According to RPBE, atomic H adsorbed on bare WC(0001), ending in W (1.14 adsorbates per nm²) (remark: the same calculation in r2SCAN+rVV10 missed its lab check) has an adsorption energy, negative when adsorption is favourable of -3.21 eV and an E_ads (vs. ½ H2) of -0.92 eV. At the rev-vdW-DF2//r2SCAN+rVV10 level, the reaction N-H* + Ru(EtCp)2 → N-Ru(EtCp)* + EtCpH (first ligand exchange) on β-Si3N4(0001) surface with 6.0 NH2/nm² and 6.0 NH/nm² (1.50 nm² surface cell) (remark: r2SCAN+rVV10 missed its lab check on barriers) shows a surface reaction barrier from the adsorbed reactant, E_act of 2.87 eV, an ETS − E(separated reactants) of 2.23 eV, a reverse barrier from the adsorbed products of 0.66 eV and a max(Ej − Ei) over all states i and later states j of the reaction path, including the desorbed state of 2.87 eV. According to HSE06-D3(BJ)//r2SCAN+rVV10, the reaction Si (adatom) + In (top layer) → Si (top layer) + In (adatom) (an adatom's exchange into the top layer) on clean InAs(110) surface (1.57 nm² surface cell) (remark: not checked against measurements) has a reaction energy (ΔE_rxn) of -1.14 eV. According to harmonic transition-state theory on rev-vdW-DF2, SiF* → F* + Si* on Ni/Si-terminated NiSi(111) (remark: this method missed its lab check on barriers; the surface itself rearranges; only an estimate, as no saddle converged) has a log10(kf/s⁻¹) at 200 °C of 3.8, a log10(kf/s⁻¹) at 300 °C of 5.4, a log10(kf/s⁻¹) at 400 °C of 6.4 and a common logarithm of the rate constant of the back reaction in s⁻¹ per site, at 300 °C and unit coverages of 1.8. According to rev-vdW-DF2, CH3CH2CH2C(ads) → CH3CH2CHC(ads) + H(ads) on Al-terminated θ-phase CuAl2(001) (remark: the surface itself rearranges) has a r(C···H) of the scissile bond in the transition structure of 1.82 Å, a modulus of the imaginary harmonic frequency of the transition structure on a rigid slab of 560 cm^-1, a net adsorbate charge at the transition state from Bader analysis of -2.26 e and a change in forward activation energy on including zero-point energy of -0.18 eV. At the HSE06 on r2SCAN geometries level, an O atom (bonded to 2 In and 2 Zn; 3.24 Å from the defect) at an O vacancy holding one H (charge +1; as H on metal; the missing O was bonded to 3 In and 1 Ga; nearest metals Ga at 1.8 Å, In at 2.2 Å, In at 2.3 Å, In at 2.3 Å and In at 3.4 Å) in amorphous In-Ga-Zn oxide (In:Ga:Zn = 5:1:3) (remark: such values missed their lab check; a learned potential made the glass) shows a ¹⁷O quadrupole coupling C_Q (eQV_zz/h) of -3.06 MHz. At the ωB97M-V//r2SCAN+rVV10 level, the reaction [C2H5O]* + HfCp(NMe2)3 → NMe2* + [C2H5O]Hf(C5H5)(NMe2)2 (HfCp(NMe2)3 = (cyclopentadienyl)tris(dimethylamido)hafnium) at a full inhibitor layer of ethanol (bound by EtOH + OH* → C2H5O* + H2O; 5.9 per nm²) on amorphous HfO2 with 6.7 OH/nm² (1.19 nm² supercell) (remark: not checked against measurements; in the adsorbed product the ligand only bridges to the surface; one patch of a glass that a learned potential made) shows a final-state energy with products adsorbed, relative to reactants at infinite separation of 1.66 eV. At the r2SCAN on r2SCAN+rVV10 geometries level, one NH3 molecule in hydrogenated amorphous carbon with 36 atomic percent hydrogen (simulated as C96H54) (at the bottleneck of one simulation cell, centered 1.77 Å from the nearest atom of the unperturbed glass, shortest guest–host contact H···H 1.65 Å) (remark: not checked against measurements; the glass is a bond-switching model; for the intact gas, which may also react with the glass) shows an energy barrier for permeation from the gas phase to the highest saddle point on the most favourable path through the glass of 1.40 eV and an overall diffusion barrier along the optimal minimum-energy path (MEP) through the glass, referenced to the lowest-energy site of 1.65 eV. According to HSE06-D3(BJ)//r2SCAN+rVV10, the reaction O-SiMe2(NMe2)* + MeOH → O-SiMe2(OMe)* + HNMe2 (co-reactant's ligand exchange; following O-H* + SiMe2(NMe2)2 → O-SiMe2(NMe2)* + HNMe2; the grafted Si is bonded to one O of the surface) on α-cristobalite SiO2(101) with 4.9 single silanols per nm² (1.63 nm² cell) (remark: not checked against measurements) has an E_ads of the unreacted molecule (negative = bound) of -0.80 eV, an E(separated products) − E(separated reactants) of -0.27 eV and a reaction energy from separated reactants to separated products, best site found of -0.40 eV. At the r2SCAN-D4//ωB97X-D3(BJ) level, the pre-reaction complex in the gas-phase reaction of MoCl5 with SiH3NHSiH3 to give Mo(N(SiH3)2)Cl4 and HCl (doublet; second reactant: a molecular model of an imide bridge; surface modeled: silicon nitride) (remark: not checked against measurements) shows a 298 K enthalpy referenced to the isolated reactants of -56.0 kJ mol⁻¹. According to ωB97M-V with measured sublimation enthalpies, the reaction Ru(CH2CHCHCH2)(CO)3(g) + 2 H2(g) → Ru(s) + 3/2 C2H4(g) + 3 CO(g) + CH4(g) (remark: this method missed its lab check) has a heat of reaction at 298 K (ΔH) of 0.11 eV. At the r2SCAN with HSE06 band edges level, the Ag interstitial in C-type yttrium(III) oxide (under the most favourable growth conditions for the dopant, Δμ_Ag = 0 eV relative to the elemental phase) (remark: a lower state may be missing; an unsure finite-size correction; not checked against measurements) shows a formation energy at the VBM for charge state +3 of -1.02 eV. At the DFT (r2SCAN) level, substitutional Y on the Al site in wurtzite aluminum nitride (space group P63mc) (charge state 0) shows a ⟨q_Bader⟩ over 4 N atoms at 2.2 Å from the defect centre of -2.27 e, a Bader effective charge of an individual N atom at a distance of 2.9 Å from the defect center of -2.40 e, a ⟨q_Bader⟩ over 3 Al atoms at 3.1 Å from the defect centre of 2.40 e, a ⟨q_Bader⟩ over 7 Al atoms at 3.2 Å from the defect centre of 2.40 e, a ⟨q_Bader⟩ over 2 N atoms at 3.6 Å from the defect centre of -2.40 e and a Bader effective charge of an individual Al atom at a distance of 4.9 Å from the defect center of 2.40 e. At the DFT (PBEsol) level, a vacancy of Si in C54 TiSi2 (space group Fddd) (remark: not checked against measurements) shows a hydrostatic strain-induced shift in formation energy at ΔV/V = -1.5% of -18 meV, a hydrostatic strain-induced shift in formation energy at ΔV/V = +1.5% of 12 meV, an E_f(ε) − E_f(0) for biaxial strain ε = -2% in the (001) plane of -96 meV, an E_f(ε) − E_f(0) for biaxial strain ε = +2% in the (001) plane of 7 meV, a ΔEf at -1% strain under uniaxial stress along [100] of -7 meV and a ΔEf at +1% strain under uniaxial stress along [100] of -7 meV. According to r2SCAN+rVV10, a 6-atom Ni cluster on TiN(111), with a full layer of NH in the places of the next N (lowest form found, unreacted with the surface) (remark: this method missed its lab check; a larger cell may hold a lower, longer shape; rests on an intact structure that is metastable against reacting with the surface; an idealized termination) has a per-atom dissociation energy of the supported cluster into isolated adatoms of 0.06 eV, an energy to remove one atom from the cluster as an isolated adatom of 0.17 eV, an E/atom above the bulk metal of 1.83 eV, an E_bind per atom, free-atom reference (positive = stable) of 3.02 eV, a ΔE of fission into supported clusters of size 4 and 2 of 0.22 eV and a ΔE of fission into supported clusters of size 3 and 3 of -2.25 eV. At the LAK level, Al on Ru's site in a stack of amorphous HfO2 between Ru(0001) electrodes (in the electrode's outer plane at interface 1, at a site bonded to 1 Hf + 9 Ru, 10.5×10¹³ per cm²) (remark: one site in one model) shows a Bader partial charge of Al of 1.44 e. According to LAK on r2SCAN geometries, an O atom (bonded to 3 In at 2.12 to 2.17 Å) in amorphous indium-gallium oxide (3:1 In:Ga) (defect-free quenched configuration #3) (remark: such values missed their lab check; a learned potential made the glass) has a ¹⁷O quadrupole coupling C_Q (eQV_zz/h) of 3.31 MHz. According to scalar-relativistic r2SCAN, a pair of neutral Co and Os atoms in vacuum (lowest state found, V(r)/(Z_1Z_2e²/4πε_0r)) (remark: not checked against measurements) has a V(r)/[Z₁Z₂e²/(4πε₀r)] at a separation of 0.35 Å of 0.0870, a V(r)/[Z₁Z₂e²/(4πε₀r)] at a separation of 0.4 Å of 0.0671, a V(r)/[Z₁Z₂e²/(4πε₀r)] at a separation of 0.45 Å of 0.0527, a V(r)/[Z₁Z₂e²/(4πε₀r)] at a separation of 0.5 Å of 0.0420, a V(r)/[Z₁Z₂e²/(4πε₀r)] at a separation of 0.6 Å of 0.0270 and a V(r)/[Z₁Z₂e²/(4πε₀r)] at a separation of 0.7 Å of 0.0170. At the r2SCAN on HSE06 geometries level, substitutional Cr on the Zn site in zincite (zinc(II) oxide) (charge +2, spin 1, about C3v symmetry, nucleus: O with 1 Cr at 1.78 Å and 3 Zn at 2.11 to 2.13 Å, 1.78 Å from the atom with the most spin, mean of 3 alike) shows a CQ(¹⁷O) of -2.03 MHz and a spin density integrated over the atom's Voronoi cell of 0.025 electrons. According to DFT (r2SCAN), Cl_O in the W(110)/a-Al2O3/W(110) stack with 6.2 excess O per nm² (distance to the outermost electrode plane 1.8 Å, interface 1, neighbours: 1 Al, 3 W, sheet density 8.8×10¹³ cm⁻²) (remark: one site in one model; the defect moves or rebonds away from this site; includes a wider rearrangement of the stack; another form of the defect shifts it differently; only its sign was checked against measurements) has a shift of the metal/oxide barrier for electrons (positive toward higher effective work function) of 0.78 eV. At the DFT (PBEsol) level, Σ3 (44-5)/(-2-27)[1-10] asymmetric tilt grain boundary in fcc Al (remark: not checked against measurements) shows a work of separation, W_sep of 1.76 J m-2. At the HSE06 ΔSCF on r2SCAN geometries level, As on Si's site next to S on Si's site in diamond cubic Si (space group Fd-3m) (charge +1, atom: As with 3 Si at 2.37 Å, part of the defect) (remark: such values missed their lab check; one k-point can split like atoms by about 0.3 eV) shows a ΔEB(As 3d) relative to As_Si (q = +1) of -1.18 eV. At the LAK on r2SCAN geometries level, an In atom (neighbours O at 2.09, 2.13, 2.14, 2.16 and 2.22 Å; nearest metal Zn at 2.96 Å; 4.01 Å from the defect) at interstitial H (charge 0; as H on metal; nearest metals Zn at 1.7 Å, Zn at 2.0 Å, Zn at 2.2 Å, Zn at 2.7 Å and Zn at 2.8 Å) in amorphous In-Zn oxide (In:Zn = 1:3) (remark: a learned potential made the glass; the structure isn't a minimum in HSE06; this form is never the stable one in HSE06) shows an atomic s spin population ρs in the PAW sphere of -0.002 electrons, a l = 1 projected spin population in the atom's PAW augmentation sphere of 0.000 electrons and a d contribution to the atomic spin moment inside the PAW sphere of 0.002 electrons. At the PBE0-D3(BJ)//ωB97X-D3(BJ) level, the gas-phase dissociative electron attachment e⁻ + MoCpMe → MoMe + Cp⁻ (remark: not checked against measurements) shows an Eth (thermochemical, 0 K) of 1.41 eV. According to scalar-relativistic r2SCAN, a pair of neutral Y and Hf atoms in vacuum (positive sign corresponds to δ+ on Hf, lowest electronic state obtained) has an electric dipole moment at an internuclear distance of 0.35 Å of -2.23 D, an electric dipole moment at an internuclear distance of 0.4 Å of -0.03 D, an electric dipole moment at an internuclear distance of 0.45 Å of 2.82 D, an electric dipole moment at an internuclear distance of 0.5 Å of -0.54 D, an electric dipole moment at an internuclear distance of 0.6 Å of -1.79 D and an electric dipole moment at an internuclear distance of 0.7 Å of -1.73 D. According to hybrid DFT (HSE06), a vacancy of Ga next to a vacancy of N in wurtzite GaN (space group P63mc) (charge +3, spin 3/2, about Cs symmetry, nucleus: Ga with 4 N at 1.93 to 1.94 Å, 1.94 Å from the atom with the most spin, mean of 2 alike, the lower in isotropic coupling's size of 2 such) (remark: a state with opposed spins is lower; the ground state is unsure; the isotropic part lacks core polarization) has an isotropic hyperfine parameter a(⁶⁹Ga) of -33.1 MHz and a Ga-69 dipolar hyperfine constant A_dip (A∥ = A_iso + 2A_dip) of 1.24 MHz. At the ωB97M-V/SMD//B3LYP-D4 with no outer waters level, [AlCl2(OH)(H2O)3] in water (singlet octahedral complex) shows a HOMO level of -9.716 eV, a LUMO energy (may be a diffuse state) of 0.442 eV, a continuum-model energy of solvation of -163.3 kJ mol⁻¹ and a dipole magnitude of 12.28 D. According to HSE06+rVV10 on r2SCAN+rVV10 geometries, single Ti atom on freestanding 1T-ZrS2 monolayer with one S vacancy in the top S layer (where the adatom comes to rest from above, 2D periodic sheet model with 47 atoms) has a HOMO energy relative to the vacuum level on the atom's side of -4.95 eV and a LUMO level, with the atom-side vacuum level as zero of -4.60 eV. According to r2SCAN+rVV10, free-standing 2H-WSe2 monolayer with Mo at the Se site (remark: a lower bound, as the guest's own compounds aren't counted; not checked against measurements) has a formation energy of the neutral defect under W-rich conditions, with μ_Mo referenced to bcc Mo of 4.42 eV and a formation energy of the neutral defect under Se-rich conditions, with μ_Mo referenced to bcc Mo of 5.23 eV. At the r2SCAN+rVV10 level, the reaction Hf-N + HF → Hf-F + H-N of one molecule with one Hf-N bond in Hf2Si2O5N2 (amorphous) (product geometry, one site chosen for a low TS energy (before reaction: bond length 2.21 Å, Hf under attack bound to 3 O and 4 N, departing N bound to 2 Si and 2 Hf at 94°, 94° and 142° from the bond)) (remark: a learned potential made the glass; other bonds change too; the molecule splits at another bond first; the attacked bond doesn't fully break) shows a separation between the Hf under attack and the departing N of 2.36 Å, a d(Hf–F) between the attacked atom and the F from the molecule of 2.22 Å, a separation between the incoming molecule's F and the transferred H of 2.25 Å and a separation between the departing nitrogen and the hydrogen being transferred of 1.03 Å. According to harmonic transition-state theory on rev-vdW-DF2, the dissociation of adsorbed Al(CH3)F2 into adsorbed AlF2 and CH3 on the Al-terminated RuAl(100) surface (remark: this method missed its lab check on barriers) has a log10(kf/s⁻¹) at 200 °C of -2.5, a log10(kf/s⁻¹) at 300 °C of 0.2, a log10(kf/s⁻¹) at 400 °C of 2.2, a common logarithm of the rate constant of the back reaction in s⁻¹ per site, at 300 °C and unit coverages of 6.2 and a log10 of the reactive sticking coefficient at 300 °C of 0.0. At the ωB97X-D3(BJ) level, gaseous In(NCO) (name: (isocyanato)indium) shows a vibrational zero-point energy of 0.339 eV.